Within GGA-PBE, V2OSe2 (I4/mmm) is found to have a maximum on-site magnetic moment of 0.99 Bohr magnetons, a μ_0M_s of 0.00 T, a spin polarization ratio at the Fermi energy (absolute value) of 0.0 % and a magnetic energy difference ΔE = E_other − E_FM (lowest-energy other order) of -37 meV per magnetic atom.